[r2SCAN+rVV10 with HSE06 band edges] monoclinic CuAsO4 (space group C2/m, no. 12), cobalt at the copper position (remark: further charges may be stable): zero-phonon line (ZPL) for electron capture at q = +1 = 1.26 eV, lattice relaxation energy for electron capture by the +1 charge state = 0.20 eV, average phonon energy for electron capture in charge state +1 = 63 meV, lower bound to the Huang-Rhys S factor for electron capture at a centre in charge state +1 = 3.2, classical barrier height E_b for radiationless electron capture at defect charge +1 = 1.40 eV, emission maximum assuming radiative electron capture by a center of charge +1 = 1.06 eV
[r2SCAN meta-GGA] orthorhombic bismuth oxysulphide(010) slab (space group Pnnm, no. 58), terminated by half a plane of S over Bi: theoretical surface band gap = 1.23 eV
[HSE06 hybrid DFT] monoclinic HfO2 (space group P21/c), In on Hf's site next to Mg on Hf's site: pairing energy for In_Hf (q = -1) + Mg_Hf (q = 0) ⇌ (In_Hf-Mg_Hf) (q = -1) (positive means attraction) = 0.52 eV, pairing energy for In_Hf (q = -1) + Mg_Hf (q = -2) ⇌ (In_Hf-Mg_Hf) (q = -3) (positive means attraction) = -0.33 eV
[r2SCAN meta-GGA] BaAu (space group Pnma), Au and Ba on each other's sites, charge: 0: antisite pair formation energy (nearby sites) = 3.71 eV
[r2SCAN meta-GGA] orthorhombic Fe5Co6Al intermetallic (space group Immm, no. 71), (100) slab, terminated by Fe5Co6Al over Fe5Co6Al: Fe magnetic moment (topmost sites, within atomic spheres) = 3.11 μB, Co magnetic moment (topmost sites, within atomic spheres) = 1.84 μB
[r2SCAN+rVV10 with HSE06 band edges] orthorhombic Cd3TeS2 (space group Fdd2, no. 43), fluorine at the sulfur position, Wyckoff position 8a (0, 0, 0.64): transition level (+/-) above E_v = 1.48 eV, transition level (+/-) below E_c = 0.20 eV
[r2SCAN+rVV10] hexagonal La3HfBi5 intermetallic (space group P63/mcm, no. 193), (11-20) slab, terminated by Bi over 2 La: surface energy = 0.82 J/m2
[HSE06 hybrid DFT] CdZn3Se4 (space group P-43m), interstitial H: transition level (+/-) above E_v = 1.75 eV, transition level (+/-) below E_c = 0.34 eV
[HSE06 hybrid DFT] rhombohedral strontium manganese oxide Sr3Mn2O8(01-15) slab (space group R-3m, no. 166), terminated by O over 2 O, from the bulk band edges: ionisation energy = 6.93 eV
[r2SCAN+rVV10 with HSE06 band edges] half-Heusler LaPdBi, carbon at the bismuth position, at the chemical potential limit most favorable to the defect: formation energy (E_F = E_g/2) = 4.30 eV
[r2SCAN+rVV10] orthorhombic Ca2GeS4(010) slab (space group Pnma, no. 62), terminated by half a plane of Ca over S: surface energy = 0.78 J/m2
[HSE06 hybrid DFT] high-temperature clinoenstatite (MgSiO3) (space group C2/c), Al on Mg's site, site 4e at 0 0.1 0.25: transition level (+/-) above E_v = 5.78 eV, transition level (+/-) below E_c = 0.80 eV
[r2SCAN with HSE06 band edges] Ca4SiN4 (space group P21/c), Li on Ca's site, site 4e at 0.35 0.65 0.23: luminescence band width at 300 K for capture of an electron by the defect with charge 0 = 0.46 eV
[r2SCAN+rVV10] CePu3Br8 (space group C2/m): bulk interlayer spacing = 6.53 angstrom, shortest interatomic distance between layers = 3.87 angstrom
[HSE06 hybrid DFT] monoclinic ordered ZnSiSb0.5As1.5 (space group C2, no. 5), oxygen at the arsenic position, on the 4c site with fractional coordinates (0.25, 0.27, 0.74): transition level (+/-) above E_v = 0.91 eV, transition level (+/-) below E_c = 0.47 eV
[r2SCAN with HSE06 band edges] CdSiAsP (space group Cc), In on Cd's site: donor level (+/0) above E_v = 1.79 eV, donor level (+/0) below E_c = 0.03 eV